| Compound | System | Theory | Remark | Result |
|---|---|---|---|---|
| clean Ru(0001) surface | reaction HfCp(NMe2)3 → Hf(C5H5)(NMe2)2* + NMe2* (HfCp(NMe2)3 = (cyclopentadienyl)tris(dimethylamido)hafnium) at a full inhibitor layer of hexanethiol (bound by HexSH → C6H13S* + ½ H2; 5.7 per nm²), less one molecule per cell,, surface cell area 1.57 nm², p = 10 Pa | transition-state theory on r2SCAN+rVV10 | not checked against measurements; a structure isn't fully relaxed; from a constrained structure, not a true saddle; the inhibitors move aside, over an unknown barrier; with estimated vibrations | log10 of the forward prefactor in s⁻¹ at 250 °C, with the adsorbed state as the initial state 8.4; decadic logarithm of the rate coefficient in s⁻¹ for reaction out of the adsorbed state at 250 °C -41.3 |
| non-crystalline SiO2 with 4.1 surface OH groups per square nanometer | reaction [CH2O3S]H* + RuO4 → [CH2O3S]ORuO2(OH)* at a full inhibitor layer of methanesulfonic acid (bound by MeSO3H + OH* → CH3SO3* + H2O; 3.4 per nm²), less one molecule per cell,, surface cell area 1.45 nm², p = 10 Pa | transition-state theory on HSE06-D3(BJ)//r2SCAN+rVV10 | not checked against measurements; an unconfirmed saddle; one patch of a glass that a learned potential made; the slab has a lower form; with estimated vibrations | log10 of the net rate per site in s⁻¹ at 150 °C, ignoring competing reactions -9.7; log10 of the net rate per site in s⁻¹ at 250 °C, ignoring competing reactions -7.8; log10 of the net rate per site in s⁻¹ at 350 °C, ignoring competing reactions -6.5 |
| amorphous In-Ga-Zn oxide (In:Ga:Zn = 2:3:1) | Ga atom (bonded to 4 O; 3.52 Å from the defect) at an O vacancy holding two H (charge +2; as one H on metal and a hydroxyl; the missing O was bonded to 1 In and 2 Ga; nearest metals Ga at 2.0 Å, In at 2.0 Å, Ga at 2.5 Å, Zn at 3.5 Å and Ga at 3.5 Å) | HSE06 on r2SCAN geometries | such values missed their lab check; a learned potential made the glass | ⁷¹Ga quadrupole coupling constant (C_Q) 10.1 MHz |
| CH2N(ads) → CH2(ads) + N(ads) on NiSi(111) with mixed Ni/Si termination | - | r2SCAN+rVV10//rev-vdW-DF2 | not checked against measurements | Δ_rE for separately adsorbed species -0.19 eV |
| CH4(ads) on TiSi(210) (Si-term., b < c < a) | - | rev-vdW-DF2 | - | maximum C-H bond length within the adsorbate 1.11 Å |
| the reaction CNH* → NH* + C* on Mo/N-terminated β-Mo2N(001) | - | RPBE//rev-vdW-DF2 | the program warned about an electronic state; the saddle has no imaginary mode on a rigid slab | forward barrier E_a,fwd, referenced to the adsorbed reactant 1.40 eV |
| gas-phase dissociative electron attachment e⁻ + WF5(OSiMe3) → WF5 + OSiMe3⁻ | - | ωB97M-V//ωB97X-D3(BJ) | not checked against measurements | thermodynamic threshold (T = 0 K) 1.66 eV |
| clean W(110) surface | dichlorobis(cyclopentadienyl)hafnium adsorbed on a full inhibitor layer of acetic acid (bound by AcOH → C2H3O2* + ½ H2; 7.4 per nm²), simulation cell cross-section 1.48 nm² | transition-state theory on optB88-vdW//r2SCAN+rVV10 | not checked against measurements; with estimated vibrations | log10 of the molecular desorption rate constant in s⁻¹ at 150 °C 11.1; log10 of the molecular desorption rate constant in s⁻¹ at 250 °C 12.4 |
| the aqueous oxidation of the Si-Sn bond of SiF3-SnH3 (a cluster model of SiGeSn) by HO2⁻ | 3 further explicit waters, etchant at 1 mol/L, a second alternative to the lowest path found, multistep oxidation | ωB97M-V/SMD//B3LYP-D4 | this method missed its lab check; rough, as a constrained structure stands in for a saddle | ΔG‡(25 °C, largest rise from reactants or any earlier minimum) 42.1 kJ mol⁻¹ |
| H-passivated Si(110) (one H per top Si atom) in which 4.8 H/nm² have been swapped for Br | reaction H(surface) + 1/2 Br2(g) → Br(surface) + 1/2 H2(g), 1.25 nm^2 surface supercell | RPBE//r2SCAN+rVV10 | r2SCAN+rVV10 missed its lab check on metals | mean energy of reaction for building up this coverage from zero -0.95 eV |
| interstitial fluorine impurity at the (131) twin interface in C54 TiSi2 | 1.37 solute atoms per nm², with a the shortest axis and c the longest | LAK + Landauer transport | the same calculation in r2SCAN missed its lab check on pure metals' clean boundaries; may not be converged | change in specific resistance relative to the clean grain boundary -0.050 fΩ m²; resistance–area product (RA) 1.86 fΩ m²; average reflection probability R 53.8 %; conductance per area from the Landauer formula 0.2901 ×10¹⁵ S/m² |
| nickel disilicide (NiSi2) | densely packed step exposing a triangular microfacet (step B) on the (111) facet, fluorite structure, unreconstructed, terrace ending in a whole Si-Ni-Si layer, one layer high, from the vicinal (553) surface with terraces 14.3 Å wide, third lowest-energy edge termination in PBEsol at midway chemical potentials, whose least coordinated atom is Si with 4 neighbours, with 1 more Si atom per period than the crystal and its terraces would have, for the Ni atom with 6 neighbours within 2.80 Å | PBEsol | - | outward displacement from the bulk position normal to the vicinal surface -0.16 Å; mean bond-length relaxation (d − d_bulk)/d_bulk -2.0 %; occupied d-band center relative to the Fermi level -2.93 eV |